Computed values

formula	symmetry	case	method	V/N [Å³ per atom]
Cu8Co	I4/mmm	-	GGA-PBEsol	11
RbInO2	R3m	-	MACE-MPA-0 (machine-learned potential)	16
Sn2Ge4SiC	Fmm2	+1.6% uniaxial strain parallel to [001]	r²SCAN	22
Sr2InO3H	I4mm	-	LDA	15
B3PAsSb	P3m1	-0.75% biaxial strain in the (0001) plane	r²SCAN	14
CuGePS	R3m	-	LDA	18
In3AlP4	Pm	-	BEEF-vdW	25
Sn4SSe3	Pmmm	-	HSE	26
Hf2ZnN	P6_3/mmc	at a pressure of 6 GPa	GGA-PBEsol	15
NaIn3As2Te2	P-4m2	-	PET-OMat-S (machine-learned potential)	34
Tl3NbS4	I-43m	-	GGA-PBEsol	27
Al3GaN4	Pm-3m	-	GGA-PBEsol	9
CsGaH4	F-43m	-	HSE	21
Ba2MgS2BrCl	I4mm	-	HSE	29
ZrTi3Ag4	P4mm	-	r²SCAN	18
Cu2SiSe3	Imm2	at a pressure of 2 GPa	PET-OMat-S (machine-learned potential)	21
La2AuAl7	P4mm	-	r²SCAN	21
Hg2WO4	C2/c	-	r²SCAN+rVV10	16
BaZn2GaGe	I-4m2	-	r²SCAN	22
LiHfRhSi	F-43m	-	TM	14
Ga5N4As	R3m	-	r²SCAN+SOC	13
SiGe3N4O2	P1	-	GGA-PBEsol	13
BeCdSe2	P-4m2	+1% biaxial strain in the (001) plane	PET-MAD-S 1.6+D3(BJ) (machine-learned potential)	22
2H-WTe2	P6_3/mmc	-	r²SCAN+rVV10	26